1. C2HfNTi2 in I4mm: HSE density of states within about 0.2 eV of the Fermi energy 0.192 states/eV per atom
2. Sc-Pd-Ni compound Sc5PdNi4 in P4/mmm, (110) slab, 4.5 Å film: AM05 density of states within about 0.2 eV of the Fermi energy 0.728 states/eV per atom
3. rhodium nickel germanide Rh2NiGe in Fm-3m, (110) slab, 6.2 Å film: r²SCAN density of states within about 0.2 eV of the Fermi energy 0.596 states/eV per atom, electron spin polarization in an energy window around EF -44.19 %, largest single-site spin moment (m_max) 1.096 Bohr magnetons
4. W-Ru compound WRu2 in I41/amd, (001) slab, 17.6 Å film: GGA-PBEsol density of states within about 0.2 eV of the Fermi energy 0.841 states/eV per atom